Calculated properties

| crystal | symmetry | theory | atomic volume [Å³/atom] |
|---|---|---|---|
| orthorhombic Al<sub>3</sub>CoCuNi | Cmcm | DFT-r2SCAN | 12.2 |
| rhombohedral MgSnTe<sub>2</sub> | R-3m | DFT-PBEsol | 28.7 |
| tetragonal Co<sub>3</sub>Fe<sub>2</sub>Ni<sub>2</sub> | I4mm | MEAM (force field) | 11.3 |
| monoclinic Cd<sub>2</sub>SeTe | Cm | DFT-r2SCAN | 32.0 |